Calculated properties

r2SCAN+rVV10 run on Sr2LaYSe4 [P2/m] finished: reflectance at a wavelength of 450 nm = 9 %, reflectance at a wavelength of 550 nm = 9 %, reflectance at a wavelength of 633 nm = 14 %, reflectance at a wavelength of 650 nm = 14 %
r²SCAN run on NiIrPt2 [Cmmm] finished: reflectance at a wavelength of 450 nm = 69 %, reflectance at a wavelength of 550 nm = 73 %, reflectance at a wavelength of 633 nm = 75 %, reflectance at a wavelength of 650 nm = 75 %